Computed values

Q: What does r2SCAN give for As substituting for Si at the Σ5 (310)[001] symmetric tilt grain boundary in diamond-cubic Si (substituting for Si 1.9 Å from the boundary plane, charge 0, one solute atom per 0.94 nm²) (remark: not checked against measurements; a carrier is delocalized, so it depends on the cell's size)?
A: The segregation energy relative to a substitutional site in bulk Si (negative = favorable segregation) is -0.14 eV.